We ran GGA-PBEsol on the band of the antisymmetric deformation of SiH3 bonded to Ge (4 modes per cell) at the reacting site after the step Si2H6(g) → SiH3* + SiH3* (at the two atoms of one dimer (bare Ge and bare Ge)) on Si(001)-2×1 with adsorbed H on all spectator sites (cell area 2.4 nm²) (remark: not checked against measurements; the product may have lower forms; rough, from few k-points) and found that its I_IR per cell (in-plane, x + y) is 260 km/mol. When the band of the wag of NH2 bonded to Mo (mixed with the Mo-N stretch of NH2 bonded to Mo; one mode per cell) at the reacting site after the step O-MoCl4* + NH3 → O-MoCl3(NH2)* + HCl (earlier: MoCl5 binds at O-H and loses Cl as HCl) on α-cristobalite SiO2(101) surface with 4.9 single silanol groups per nm² (cell area 1.6 nm²) is calculated with GGA-PBEsol (remark: not checked against measurements; the product may have lower forms; less sure, as it couples to atoms that were held), the IR band intensity per simulation cell (electric field along the surface normal) is 19 km/mol. When the band of the antisymmetric N-H stretch of weakly hydrogen-bonded NH2 bonded to Si (one mode per cell) at the reacting site after the step N-H* + SiMe3Cl → N-SiMe2Cl* + CH4 on β-Si3N4(0001) with 6.0 NH2 and 6.0 NH per nm² (1.5 nm² cell) is calculated with GGA-PBEsol (remark: not checked against measurements; the product may have lower forms), the IR band intensity per simulation cell (electric field along the surface normal) is 31 km/mol. We ran GGA-PBEsol on the band of the Ga-F stretch of F bonded to Ga (6 modes per cell) on GaN(10-10), with one F on each top Ga and one H on each top N (cell area 1.0 nm²) (remark: not checked against measurements) and found that its IR band intensity per simulation cell (electric field along the surface normal) is 110 km/mol.